With B3LYP-D4/C-PCM, we obtain for the first transition state in the aqueous cleavage of the Si-O bond of Si(CH3)(OH)2-OSi(OH)3 (a cluster model of a low-k organosilicate) by OH⁻ with N(CH3)4⁺ (3 further explicit waters, etchant at 1 mol/L, its parts already together, associative path; at this point: Si-O forms) a d(Si–O) for the bond to the leaving group of 1.640 Å, an abs(ν_imag) of 190 cm⁻¹, a length of the forming Si–O bond of 2.354 Å and an angle between the incoming and leaving groups at the reaction center of 81 °.
Calculations on a surface Hf atom (bonded to 4 O, and to O of the adsorbate; 0.9 Å below the adsorbate-free surface's top heavy atom) beside reacted Si(OEt)4 (split into C6H15O3Si (on Hf and O) and C2H5O (on Hf)) on HfO2(001) (monoclinic, clean surface) (coverage 0.95 per nm²) with r2SCAN ΔSCF on r2SCAN+rVV10 geometries (remark: its lab check passed, but had no case like this; the surface is metastable, as it has a lower form; its calibration, in a metal, may not carry over; other products may be lower; less sure for a transition metal in a compound) yield a Hf 4f7/2 binding energy (referenced to the vacuum level of the adsorbate-free surface, calibrated to one measured line) of 22.32 eV.
Calculations on the reaction Cu(vtms)* → Cu* + vtms* on θ-CuAl2(101) (vtms: vinyltrimethylsilane, SiC5H12) with non-spin-polarized r2SCAN+rVV10//rev-vdW-DF2 (remark: the same calculation in rev-vdW-DF2 missed its lab check; these minima needn't be the lowest) yield an intrinsic forward barrier from the minimum immediately before the transition state of 0.509 eV and an Ea,rev from the local minimum directly following the TS of 0.225 eV.
With harmonic transition-state theory on RPBE//rev-vdW-DF2, we obtain for SiH3CH3* dissociation to SiH2CH3* + H* over the hexagonal MoSi2(10-11) surface with Si termination (remark: the reactant is unbound in this method, so this means little) a 200 °C forward rate constant, log10(k/s⁻¹) of 4.9, a 300 °C forward rate constant, log10(k/s⁻¹) of 6.1 and a 400 °C forward rate constant, log10(k/s⁻¹) of 6.9.
With r2SCAN, we obtain for an O atom (bonded to 4 Ga; to 3 Ga without the defect; 2.31 Å from the defect) at interstitial H (charge -1; as H on metal; nearest metals Ga at 1.5 Å, Ga at 1.9 Å, Ga at 2.8 Å, In at 3.0 Å and Ga at 3.1 Å) in amorphous In-Ga oxide (In:Ga = 1:2) (remark: such values missed their lab check; a learned potential made the glass; usually not the lowest form at this charge) a nuclear quadrupole coupling constant C_Q of ¹⁷O of 4.24 MHz and an electric-field-gradient (EFG) asymmetry η of 0.66.
Calculations on the aqueous cleavage of the Si-H bond of Si(SiH3)F2-H (a cluster model of silicon) by F⁻ with NH4⁺ (3 further explicit waters, etchant at 1 mol/L, its parts already together, an alternative to the lowest path found, associative path) with r2SCAN-D4/SMD//B3LYP-D4 (remark: this method missed its lab check; rough, as a constrained structure stands in for a saddle) yield a Gibbs free energy barrier at 25 °C (largest rise from the reactants or any preceding minimum) of 71.3 kJ/mol.
Calculations on the reaction Br(g) → Br(surface) on Ru(10-10) + 2.2 Br/nm² (adsorbed on the bare surface) (0.92 nm² cell) with RPBE//r2SCAN+rVV10 (remark: r2SCAN+rVV10 missed its lab check; its electronic state is in doubt; r2SCAN+rVV10's magnetism here may be an artefact) yield an integral reaction energy at this coverage, averaged from zero coverage of -3.17 eV.
Calculations on gaseous ZnEt(SH) (name: ethyl(sulfanyl)zinc) with binary-encounter-Bethe (BEB) theory on G0W0 levels//ωB97X-D3(BJ) (remark: this method missed its lab check) yield a maximum total EI cross section of 13.4 Å².
With r2SCAN+rVV10, we obtain for the reaction Zr* + F* + H2(g) → ZrH* + HF(g) at a top Zr atom (originally bonded to 6 F; already out on the surface, 6.4 Å from its lattice site) on fluorinated monoclinic ZrO2(-111), with 18.0 F per nm² (in a rebuilt form of the surface, 1.33 nm² cell) (remark: not checked against measurements; includes a rearrangement of the surface; the surface has many rebuilt forms, and lower ones may exist; the surface is metastable, as it has a lower form) a reaction energy for uptake of the ligand of 2.05 eV.
With PBEsol, we obtain for GB diffusion of C in fcc Ir, Σ9 (114)[1-10] symmetric tilt boundary (remark: the same calculation in r2SCAN missed its lab check) a substitutional carbon energy relative to the most stable carbon state there of 1.53 eV and an energy of interstitial C above the most favourable C configuration there of 0.00 eV.
With r2SCAN+rVV10, we obtain for a free-standing (100) film of 6 cation layers cut from polar orthorhombic (Pca21) HfO2 (polar axis c, 1×2 cell, bare, doped with 1 Al for Hf and 1 F for O per 51 Å² cell, dopants in the outermost cation layer) (remark: not checked against measurements) an average ECN of Al of 3.9, a mean Al bond distance of 1.775 Å, an average Bader charge on the aluminum atoms of 2.48 e, a mean count of cations coordinating F of 1, a mean F bond distance of 1.920 Å and an average Bader charge on the fluorine atoms of -0.71 e.
Calculations on Fe at the Ga position complexed with the N self-interstitial in wurtzite gallium mononitride (net spin 4 μB at charge +2 and 3 μB at charge +1) with r2SCAN (remark: the spin is unsure; may be a broken-symmetry spin state; one charge would lose its carrier to a band; such energies were too low in their lab check) yield a vertical emission energy for radiative capture of an electron by the defect in charge state +2 of 1.79 eV and a vertical excitation energy from the VBM to the defect level, initial charge state +2 of 0.57 eV.